Q: What does DFT-HSE06 give for Sn2HfSSe5 (P3m1)?
A: The theoretical band gap is 1.3 eV.